La3N6TaY2 (C2/m) by r²SCAN -> number of electrons in occupied 5d states per Ta atom 2.7, occupied Ta 5d band centre relative to EF -4.17 eV, number of electrons in occupied 2p states per N atom 4.0, occupied N 2p band centre relative to EF -3.37 eV
AgCl4CoRb (P2_1/m) by r²SCAN+U+rVV10 -> number of electrons in occupied 4p states per Rb atom 6.0, occupied Rb 4p band center relative to the valence band maximum -9.51 eV, number of electrons in occupied 4d states per Ag atom 9.9, occupied Ag 4d band center relative to the valence band maximum -1.55 eV, number of electrons in occupied 3d states per Co atom 7.2, occupied Co 3d band center relative to the valence band maximum -3.22 eV
C10H13N3O3 (P-1) by r²SCAN+rVV10 -> number of electrons in occupied 2p states per N atom 3.1, occupied N 2p band center relative to the valence band maximum -6.36 eV
B4Ir2Rh3Sr2 (Fmmm) by r²SCAN -> number of electrons in occupied 4d states per Rh atom 8.3, occupied Rh 4d band centre relative to EF -2.65 eV, number of electrons in occupied 5d states per Ir atom 7.9, occupied Ir 5d band centre relative to EF -3.67 eV, number of electrons in occupied 2p states per B atom 2.5, occupied B 2p band centre relative to EF -3.83 eV
AlCsMo2O8 (P-3m1) by r²SCAN -> number of electrons in occupied 5p states per Cs atom 6.0, occupied Cs 5p band center relative to the valence band maximum -5.55 eV, number of electrons in occupied 3p states per Al atom 0.6, occupied Al 3p band center relative to the valence band maximum -4.38 eV, number of electrons in occupied 4d states per Mo atom 3.4, occupied Mo 4d band center relative to the valence band maximum -3.67 eV
C15H14N2O (P2_1) by r²SCAN+rVV10 -> number of electrons in occupied 2p states per N atom 3.5, occupied N 2p band center relative to the valence band maximum -6.21 eV
Cr3Ir5 (Amm2) by r²SCAN -> number of electrons in occupied 3d states per Cr atom 5.0, occupied Cr 3d band centre relative to EF -2.24 eV, number of electrons in occupied 5d states per Ir atom 7.9, occupied Ir 5d band centre relative to EF -3.69 eV
MoSSb2 (C2/m) by r²SCAN -> number of electrons in occupied 3p states per S atom 4.3, occupied S 3p band centre relative to EF -4.45 eV
As2CsH2O8Sc (P2_1/c) by r²SCAN -> number of electrons in occupied 5p states per Cs atom 6.0, occupied Cs 5p band center relative to the valence band maximum -5.86 eV, number of electrons in occupied 3d states per Sc atom 1.1, occupied Sc 3d band center relative to the valence band maximum -2.64 eV, number of electrons in occupied 1s states per H atom 0.3, occupied H 1s band center relative to the valence band maximum -6.58 eV
Bi2Se7Sn4 (C2/m) by r²SCAN+rVV10 -> number of electrons in occupied 4p states per Se atom 4.5, occupied Se 4p band centre relative to EF -3.17 eV
GaS2Sc6Se3 (C2/m) by r²SCAN -> number of electrons in occupied 3d states per Sc atom 1.9, occupied Sc 3d band centre relative to EF -3.04 eV, number of electrons in occupied 4s states per Ga atom 1.3, occupied Ga 4s band centre relative to EF -6.41 eV, number of electrons in occupied 4p states per Ga atom 2.7, occupied Ga 4p band centre relative to EF -1.58 eV
Au4HfSn4Zr2 (I-42m) by r²SCAN -> number of electrons in occupied 5d states per Hf atom 3.0, occupied Hf 5d band center relative to the valence band maximum -2.64 eV, number of electrons in occupied 4d states per Zr atom 3.1, occupied Zr 4d band center relative to the valence band maximum -2.44 eV, number of electrons in occupied 5d states per Au atom 9.4, occupied Au 5d band center relative to the valence band maximum -5.60 eV
Ag9Ca2La (R-3m) by r²SCAN -> number of electrons in occupied 5d states per La atom 2.3, occupied La 5d band centre relative to EF -2.16 eV, number of electrons in occupied 4f states per La atom 0.1, occupied La 4f band centre relative to EF -2.15 eV, number of electrons in occupied 4d states per Ag atom 9.9, occupied Ag 4d band centre relative to EF -5.00 eV
BaRhZn3 (C2/m) by r²SCAN -> number of electrons in occupied 5p states per Ba atom 6.0, occupied Ba 5p band centre relative to EF -14.03 eV, number of electrons in occupied 4d states per Rh atom 8.9, occupied Rh 4d band centre relative to EF -2.23 eV, number of electrons in occupied 3d states per Zn atom 10, occupied Zn 3d band centre relative to EF -7.41 eV
Hf2Al3Ge2 (C2/m) by r²SCAN -> number of electrons in occupied 5d states per Hf atom 3.3, occupied Hf 5d band centre relative to EF -2.49 eV, number of electrons in occupied 3p states per Al atom 2.0, occupied Al 3p band centre relative to EF -4.28 eV, number of electrons in occupied 4s states per Ge atom 1.3, occupied Ge 4s band centre relative to EF -8.73 eV
Co12Ho2P7 (P-6) by r²SCAN -> number of electrons in occupied 5d states per Ho atom 2.5, number of electrons in occupied 3d states per Co atom 7.9, occupied Co 3d band centre relative to EF -2.26 eV, number of electrons in occupied 3p states per P atom 3.7, occupied P 3p band centre relative to EF -5.49 eV
Ag5Sr (P6/mmm) by r²SCAN -> number of electrons in occupied 4d states per Ag atom 9.9, occupied Ag 4d band centre relative to EF -4.92 eV
Al2PdSc3 (P4/mmm) by r²SCAN -> number of electrons in occupied 3d states per Sc atom 1.9, occupied Sc 3d band centre relative to EF -2.06 eV, number of electrons in occupied 4d states per Pd atom 9.3, occupied Pd 4d band centre relative to EF -3.74 eV, number of electrons in occupied 3p states per Al atom 2.4, occupied Al 3p band centre relative to EF -2.66 eV
GaNi14V (P4/mmm) by r²SCAN -> number of electrons in occupied 4p states per Ga atom 2.7, occupied Ga 4p band centre relative to EF -4.56 eV
Ag4In3Sc2 (P-3m1) by r²SCAN -> number of electrons in occupied 5p states per In atom 2.6, occupied In 5p band centre relative to EF -3.13 eV
In2Sc3Zr3 (Pmmm) by r²SCAN -> number of electrons in occupied 3d states per Sc atom 1.8, occupied Sc 3d band centre relative to EF -1.29 eV, number of electrons in occupied 4d states per Zr atom 3.2, occupied Zr 4d band centre relative to EF -1.34 eV, number of electrons in occupied 5s states per In atom 1.2, occupied In 5s band centre relative to EF -6.14 eV
Co4Ge6Mg (I-42m) by r²SCAN -> number of electrons in occupied 3d states per Co atom 8.1, occupied Co 3d band centre relative to EF -2.24 eV, number of electrons in occupied 4s states per Ge atom 1.5, occupied Ge 4s band centre relative to EF -9.14 eV, number of electrons in occupied 4p states per Ge atom 2.8, occupied Ge 4p band centre relative to EF -4.16 eV
Cu2K2NpSe4 (C2/m) by r²SCAN+rVV10 -> number of electrons in occupied 3p states per K atom 6.0, occupied K 3p band center relative to the valence band maximum -14.42 eV, number of electrons in occupied 3d states per Cu atom 9.7, occupied Cu 3d band center relative to the valence band maximum -2.15 eV, number of electrons in occupied 6d states per Np atom 2.4, number of electrons in occupied 5f states per Np atom 4.0
Ti7V6 (R-3m) by r²SCAN -> number of electrons in occupied 3d states per Ti atom 2.9, occupied Ti 3d band centre relative to EF -1.01 eV, number of electrons in occupied 3d states per V atom 4.1, occupied V 3d band centre relative to EF -1.17 eV